First-principles data

r2SCAN+rVV10 gives the reaction MoO2(acac)2 → C10H13MoO6* + H* (by C-H scission; MoO2(acac)2 = bis(acetylacetonato)dioxomolybdenum) at a full inhibitor layer of acetic acid (bound by AcOH → C2H3O2* + ½ H2; 7.4 per nm²), less one molecule per cell, on W(110) (clean surface) (A = 1.48 nm² per cell) a d<sub>TS</sub>(C–H), reacting atoms of 1.63 Å, a d<sub>TS</sub>(H–W), reacting atoms of 1.90 Å and a d<sub>TS</sub>(C–W), reacting atoms of 2.69 Å.
r2SCAN+rVV10 predicts that the reaction Ir(MeCp)(chd) → C12H14Ir* + H* (by C-H scission; Ir(MeCp)(chd) = (1,3-cyclohexadiene)(methylcyclopentadienyl)iridium) at a full inhibitor layer of aniline (bound by aniline → C6H6N* + ½ H2; 5.4 per nm²), less one molecule per cell, on Cu(111) (clean surface) (A = 1.48 nm² per cell) has a d<sub>TS</sub>(C–H), reacting atoms of 1.79 Å, a d<sub>TS</sub>(H–Cu), reacting atoms of 1.85 Å and a d<sub>TS</sub>(C–Cu), reacting atoms of 2.92 Å.
r2SCAN+rVV10 predicts that the reaction Ru(EtCp)2 → C14H17Ru* + H* (by C-H scission; Ru(EtCp)2 = bis(ethylcyclopentadienyl)ruthenium) at a full inhibitor layer of imidazole (bound by imidazole → C3H3N2* + ½ H2; 4.4 per nm²) on bare Ru(0001) (1.57 nm² cell) (remark: the inhibitors move aside, over an unknown barrier) has a d<sub>TS</sub>(C–H), reacting atoms of 1.50 Å, a d<sub>TS</sub>(H–Ru), reacting atoms of 1.66 Å and a d<sub>TS</sub>(C–Ru), reacting atoms of 2.42 Å.